Calculated properties

| Formula | Space group | Functional | Net moment [μB/atom] |
|---|---|---|---|
| intermetallic PtCuBi | F-43m | r²SCAN+rVV10 | 0.00 |